DFT results

| Formula | Space group | Functional | DOS at the Fermi level [per eV per atom] |
|---|---|---|---|
| Ca2IrCuGa | Imm2 | DFT-r2SCAN | 0.44 |
| TaNiPtCu | I-4m2 | DFT-r2SCAN | 0.46 |
| La4Pt3Ga16 | P4/mmm | DFT-r2SCAN | 0.27 |
| Ta5Ga3B | P63/mcm | DFT-r2SCAN | 0.24 |
| RhPt12In3 | P4/mmm | DFT-r2SCAN | 0.81 |
| Sr2Au6In | P-3m1 | DFT-r2SCAN | 0.32 |
| La2InSe | Cmcm | r2SCAN+rVV10 | 0.61 |
| CuGaSn | R-3m | DFT-r2SCAN | 0.33 |
| TbMgNi | Cmcm | DFT-r2SCAN | 0.64 |
| SrInAl | C2/m | DFT-r2SCAN | 0.24 |
| Ca2Pd2Sb | C2/c | DFT-r2SCAN | 0.37 |
| Sc11Pt4Al9 | Cmmm | DFT-r2SCAN | 0.43 |
| BaAgIn5 | P4/mmm | DFT-r2SCAN | 0.49 |
| CaPdCuP2 | I-4m2 | DFT-r2SCAN | 0.20 |
| Sr5Cd4In | P4/mmm | DFT-r2SCAN | 0.67 |
| Mn3RhPt4 | Cmmm | DFT-r2SCAN | 0.59 |